Computed values

Within RPA@r2SCAN, Mo4SiGe [I422] is found to have a mixing energy relative to Mo2Si and Mo2Ge in the I4/mcm structure of 8.232 meV atom⁻¹.